α-quartz-type FePO4 (space group P3121); r²SCANh; r2SCANh band gap: 3.68 eV; difference between the direct and fundamental band gaps (r2SCANh): 0.00 eV
Zr₅ZnIn₃ (space group P6₃/mcm); r²SCAN; theoretical band-gap energy: 0.00 eV
RbSi₃As₃ (space group P2/m); r²SCAN; enthalpy of formation: -0.32 eV/atom
Ca2Ir2Ge (space group Immm); PBE; ρ_calc: 8.56 g cm⁻³; decomposition energy (negative if stable): 62 meV per atom; cohesive energy per atom: 5.01 eV/atom; DOS at the Fermi level: 0.58 per eV per atom